| Compound | Symmetry | System | Method | Remark | Result |
|---|---|---|---|---|---|
| (0001) Ba$_{2}$SrIr$_{2}$O$_{9}$ surface | P6$_{3}$/mmc, no. 194 | - | r²SCAN | - | ionization potential (IP) 4.69 eV |
| Rh$_{2}$Si | P-6, no. 174 | spin polarisation off | r²SCAN | - | mean atomic volume 13.5 Å^3/atom |
| SrGe$_{2}$O$_{5}$ | Cmce, no. 64 | - | HSE | - | calculated smallest valence-to-conduction band separation at the same k-point 4.12 eV |
| Cs3NaAg2Si3Te9 | P213 | temperature: 300 | Boltzmann equation in r²SCAN+rVV10 | - | mean fractional phonon linewidth ⟨Γ/ω⟩ at T = 300 K from vdW-corrected r²SCAN 8.4 % |
| ScTi$_{2}$VN$_{2}$ | Amm2, no. 38 | - | r²SCAN | - | mean atomic volume 12.5 Å^3/atom |
| CuAgAsP$_{3}$ | P2$_{1}$/c, no. 14 | - | strained cells' stresses (r²SCAN+rVV10) | - | longitudinal modulus C$_{L}$ as entered in AMSET 139 GPa |
| LiInSeS | F-43m, no. 216 | - | r²SCAN+rVV10 | - | shear modulus 36 GPa; Young modulus 89 GPa |
| ZrSnTe3 | R-3 | - | Boltzmann equation in r²SCAN | - | ratio of coherence conductivity κ$_{c}$ to total lattice thermal conductivity κ$_{L}$ at 300 K (BTE with the r2SCAN functional) 32.46 %; max/min LTC anisotropy at 300 K (DFT-r2SCAN + BTE) 1.03; smallest eigenvalue of the κ$_{L}$ tensor at 300 K (r2SCAN-BTE) 0.63 W/m·K; mean phonon Γ/ω at 300 K (r2SCAN BTE) 6.79 %; directionally averaged lattice thermal conductivity κ$_{L}$ at 300 K from the r2SCAN phonon BTE 0.64 W/m·K |
| Zr$_{4}$Mo | I4/m, no. 87 | - | GGA-PBEsol | - | incompressibility 105 GPa |
| InTe-II | - | - | r²SCAN, for the best-conducting or the mean polarisation | - | interband onset energy (interband ε₂ = 1, best-conducting or average polarisation) 1.68 eV; ħω_p of the lowest plasmon (most conductive polarisation or polarisation average) 1.60 eV |
| AlTaO4 | I41md | temperature: 300, grain: 20, mass of: Al, mass: 10.8 | Boltzmann equation in the hybrid HSE06, with Al's mass set to 10.8 | - | off-diagonal share of the phonon thermal conductivity at 300 K in an HSE06 BTE calculation with the mass of one atomic species changed 4.28 %; Γ$_{4ph}$/Γ$_{total}$ of heat-carrying modes (300 K, BTE, HSE06, modified mass for one element) 5.1 %; κ$_{L}$-weighted median phonon MFP at 300 K (HSE06 BTE, one element's atomic mass modified) 46.4 nm; a-axis lattice thermal conductivity at 300 K (BTE, HSE06, atomic mass of one element modified) 12.79 W/m·K; κ$_{L}$ along b at 300 K (BTE, HSE06, one element's mass modified) 12.79 W/m·K; c-axis κ$_{L}$ at 300 K (HSE06, phonon BTE, one element's mass modified) 11.90 W/m·K |
| Ti$_{2}$Co$_{2}$Ir$_{2}$BeZn | R-3m, no. 166 | - | r²SCAN | - | mean atomic volume 12.6 Å^3/atom |
| AgTe$_{3}$ | R-3m, no. 166 | - | r²SCAN+rVV10 | - | net magnetization 0.00 μB per atom |
| Nb12GaGe3 | Fm-3 | (211) surface | r²SCAN | - | γ$_{surf}$ 1.99 J/m2 |
| Mn2FeAl | Imm2 | - | r²SCAN | - | maximum local moment m$_{max}$ 3.22 μ_B; magnetisation μ$_{0M}$ 0.00 T; modulus of the electron spin polarization P(E$_{F}$) 0.00 %; energy by which FM order is favored over the best competing order -63 meV per magnetic atom |
| NaPd$_{2}$Te$_{3}$ | R3m, no. 160 | - | r²SCAN | - | E$_{form}$ -0.50 eV/atom |
| Zn(C$_{2}$H$_{3}$O$_{2}$)$_{2}$·2H$_{2}$O | C2/c, no. 15 | gap: G0W0 | G0W0@r²SCAN | - | minimum vertical gap from one-shot GW before the excitonic correction 8.76 eV |
| CuPtO2 | Pmna | temperature: 300 | HSE | without scattering by spins | κ$_{L}$ along the highest-κ$_{L}$ direction (BTE, HSE06, 300 K) 71.77 W/m·K; directionally averaged lattice thermal conductivity κ$_{L}$ of the isotopically pure crystal at 300 K from the HSE06 phonon BTE 68.10 W/m·K; BTE-calculated a-axis lattice thermal conductivity κ$_{L}$ at T = 300 K at the HSE06 level 71.77 W/m·K; b-axis lattice thermal conductivity at 300 K (HSE06, phonon BTE) 56.39 W/m·K; c-axis κ$_{l}$ at T = 300 K obtained by solving the BTE at the HSE06 level 71.02 W/m·K |
| Cs$_{3}$InSbAs | Ima2, no. 46 | - | r²SCAN+rVV10 | - | mean atomic volume 42.8 Å^3/atom |
| (100) Ag$_{2}$Hg surface | Immm, no. 71 | - | r²SCAN+rVV10 | - | work function 4.34 eV |
| MnScGaS$_{4}$ | Pnma, no. 62 | gap: HSE06, wavelength: 589, thickness: 500 | r²SCAN with independent particles and HSE06's gap | - | variation of the optical absorption onset with polarisation 0.22 eV; absorption coefficient at 589 nm 0.00 per μm; maximum theoretical power conversion efficiency (PCE) of a solar absorber layer 500 nm thick 6.6 %; IPA optical dielectric constant 6.09 |
| Hg2CdZnS4 | I-42m | - | r²SCAN+rVV10 | - | mean atomic volume 23.7 Å^3/atom |
| V3BN | Pnma | - | linear response in r²SCAN | - | electron-phonon coupling strength 0.45 |
| PbSc$_{2}$Te$_{3}$Se | Pnma, no. 62 | - | Meep, on r²SCAN with the gap of HSE06 | - | wire-grid PER at 365 nm 39.5 dB; TM transmittance of the wire-grid polarizer at 365 nm 62 % |